DFT results

Crystal & Space group & Case & Functional & Remark & Result \\
\hline
CaAl2Si2-type BaMg2As2 & P-3m1 & (11-20) surface, 8.9 Å film & HSE12s+SOC & - & calculated lowest direct band-gap energy E_dir 1.838 eV \\
Heusler MnCo₂Si & Fm-3m & Na substituting for Si, 1 in 8 & PBEsol & - & substitution energy E_sub 4.7 eV \\
Ti₂ZnAl₃ & P6₃/mmc & - & r2SCAN+rVV10 & - & formation energy -0.4 eV atom⁻¹ \\
ordered Ta₀.₅Nb₀.₅Sn₂ & I4/mcm & neutral antisite Nb on the Sn sublattice, 24-atom cell & MS-PBEl & - & D(E) averaged from about 0.4 eV below to about 0.4 eV above E_F 0.602 states/eV per atom \\
Ti₂GaN & R3m & (11-20)-oriented surface, 7.4 Å film & BEEF-vdW & - & D(E) averaged from about 0.2 eV below to about 0.2 eV above E_F 0.803 states/eV per atom \\
ZrZn₃ & P6₃/mmc & (0001)-oriented surface, 6.5 Å film & MS-B86bl & doubtful & D(E) averaged from about 0.2 eV below to about 0.2 eV above E_F 0.608 states/eV per atom \\
Al₂BPAs₂ & P3m1 & (11-20)-oriented surface, 3.7 Å film & PBEsol & - & EA 4.4 eV \\
ordered In₀.₅Al₀.₅As₀.₅Sb₀.₅ & P3m1 & (11-20)-oriented surface, 4.3 Å film & r2SCAN & - & specific surface energy 0.4 J/m² \\
Mg5Zn4Al4 & I4/m & - & PBEsol & - & bulk elastic modulus 59 GPa \\
Fe₂IrRh₆ & C2/m & (001)-oriented surface, 12.9 Å film & r2SCAN & doubtful: it includes the strain energy of another functional's geometry & specific surface energy 2.2 J/m² \\
Cs₂TaBr₂I₄ & C2/m & - & r2SCAN & - & length of lattice vector a 11.03 angstrom; unit cell dimension b 11.67 angstrom; c-axis lattice parameter 8.028 angstrom \\
AgCuAl₂S₄ & I-42m & Co substituting for Al, 1 in 8 & r2SCAN & - & length of lattice vector a 5.306 angstrom; c-axis lattice parameter 11.16 angstrom; mean dopant–neighbour distance over the 4 closest atoms 2.274 angstrom; volume change per atom -0.295 % \\
CdNiF₄ & - & (010) thin film, about 10 Å thick ({110} on the underlying tetragonal axes), with Cl for the outermost F & HSEsol & - & calculated E_g 2.6 eV \\
Pd₈CuSi₂ & Immm & (001)-oriented surface, 5.7 Å film & PBEsol & - & D(E) averaged from about 0.2 eV below to about 0.2 eV above E_F 0.812 states/eV per atom \\
Sr2AlNbO6 & Fm-3m & S substituting for O, 1 in 24 & AK13 & - & calculated max. energy gap near E_F 2.978 eV; calculated electronic gap between occupied and empty levels 2.978 eV \\
La₂Pd₃Zn₆ & P-62m & (10-10)-oriented surface, 19.8 Å film & HSE06 & doubtful: it includes the strain energy of another functional's geometry & specific surface energy 1.1 J/m² \\
Au2CuSn3 & Cmcm & Pt substituting for Au, 25% Pt & HSE06 & - & D(E) averaged from about 0.4 eV below to about 0.4 eV above E_F 0.320 states/eV per atom \\
PdSnS₄ & P-1 & - & SevenNet-l3i5+D3(BJ) (machine-learned potential) & - & volume 20 Å³/atom \\
TiVGe & Pnma & - & PET-MAD-S 1.6 (machine-learned potential) & without LO-TO splitting & highest-frequency Γ mode without LO–TO splitting 347 1/cm \\
CaAg₂SiSe₄ & I222 & (100)-oriented surface, 7.0 Å film & r2SCAN+D3(BJ) & - & valence band maximum below the vacuum level 5.7 eV \\
ordered Hg₀.₅Zn₀.₅Se & P1 & neutral Zn monovacancy (site 1 of 2), 32-atom cell & r2SCAN & - & average displacement of first-nearest-neighbor atoms away from the defect site -0.119 angstrom; maximum atomic displacement in the host lattice 0.229 angstrom \\
TiNi₄Cu & F-43m & neutral antisite Cu on the Ni sublattice, 24-atom cell & WC & - & D(E) averaged from about 0.4 eV below to about 0.4 eV above E_F 0.718 states/eV per atom \\
SrAg₂Zn & R-3m & - & PBEsol & - & volume 23 Å³/atom \\
Cd₆HgSeTe₆ & R3m & Sb substituting for Te (site 4 of 6), 1 in 18 & LDA & doubtful & total magnetic moment per cell 0.002 Bohr magnetons; largest local magnetic moment (spin contribution) 0.000 Bohr magnetons \\